Simulation summary

| Formula | Symmetry | System | Theory | Remark | Result |
|---|---|---|---|---|---|
| Ba4Ti3O10 | Fmm2 | H interstitial defect (H_i) | r2SCAN with HSE06 band edges | - | (1+/1-) transition level above the valence band 3.19 eV; (1+/1-) transition level below the conduction band 0.65 eV |
| orthorhombic silver thiogallate | - | F substituting for S (F_S), 4a site (0.1, 0.14, 0.61), most favorable growth conditions for the defect | r2SCAN with HSE06 band edges | - | E_form (E_F at midgap) 1.09 eV |
| potassium orthostannate | P-1 | vanadium substituting for Sn | r2SCAN with HSE06 band edges | further charges may be stable; Its formation energy is below zero at every Fermi level, so either the crystal takes up this defect in bulk, or a competing phase that would limit it isn't listed | zero-phonon line energy E_ZPL for capture of a hole by the defect with charge 0 3.01 eV; Franck–Condon relaxation energy on hole trapping by the 0 charge state 1.12 eV; mean energy of the phonons coupled to hole capture by a centre of charge 0 75 meV; lower bound on the Huang–Rhys factor S for hole capture in charge state 0 15.0; classical barrier for nonradiative hole capture in charge state 0 0.80 eV; luminescence peak if a centre of charge 0 captures a hole radiatively 1.89 eV |
| CuAuSeS3 | P21/m | (001) facet, outermost layer S, subsurface Cu, from the bulk band edges | hybrid DFT (HSE06) | - | electron affinity 4.64 eV |
| beta-gallium(III) oxide | - | Li–Al complex (Li_Ga–Al_Ga) | PBE0 | - | (1+/0) donor level above the valence band 1.51 eV; (0/1-) acceptor level above the valence band 1.72 eV; (1-/2-) double acceptor level above the valence band 1.96 eV |
| cubic double perovskite Sr2AlSbO6 | - | (111) facet, outermost layer half a layer of Al, subsurface SrO3 | DFT (r2SCAN) | - | outward relaxation of surface Al atoms relative to the slab center -0.62 Å |
| chromium trioxide | Ama2 | F substituting for O (F_O), 4b (0.25, 0.28, 0.13), μ_i set by the competing phases the host would decompose into | r2SCAN+rVV10 with HSE06 band edges | - | E_form (E_F at midgap) 0.61 eV |
| magnesium gallate | P4122 | Mg antisite on the Ga site (Mg_Ga), site multiplicity 4, Wyckoff letter b, coordinates 0.5, 0.24, 0 | DD-RSH-CAM | further charges may be stable | (1+/1-) transition level above the valence band 2.00 eV; (1+/1-) transition level below the conduction band 4.36 eV |
| Mg6SnO8 | Fm-3m | native O interstitial (O_i) | r2SCAN with HSE06 band edges | further charges may be stable; The perfect crystal gains by a distortion that a defect or a carrier set off in another calculation, so it is probably unstable at 0 K, and these numbers are for the undistorted form | (2+/0) transition level above the valence band 0.79 eV; (2+/0) transition level below the conduction band 4.78 eV; (0/1-) acceptor level above the valence band 4.09 eV; (0/1-) acceptor level below the conduction band 1.49 eV; (1-/2-) double acceptor level above the valence band 4.83 eV; (1-/2-) double acceptor level below the conduction band 0.74 eV |
| Rb2TbScTe4 | P2/m | Fe on Sc's site, in the growth that favours it most | r2SCAN+rVV10 with HSE06 band edges | - | charge-state +1 formation energy (E_F at the VB maximum) 1.54 eV; charge-state 0 formation energy (E_F at the VB maximum) 1.19 eV; charge-state -1 formation energy (E_F at the VB maximum) 1.91 eV; charge-state -2 formation energy (E_F at the VB maximum) 3.81 eV |
| ScCo3Si2 | P6/mmm | (11-21) facet, outermost layer half a layer of Co, subsurface ScCo2Si2 | DFT (r2SCAN) | - | surface energy per unit area 2.28 J/m² |
| Zr3Ta3N | Fd-3m | (100) surface, ending in 4 Zr over Zr | DFT (r2SCAN) | - | electron work function 3.55 eV |